zinc oxide (ZnO) [#194] by rev-vdW-DF2 -> relative total energy (P42/mnm phase taken as zero) 229.2 meV per atom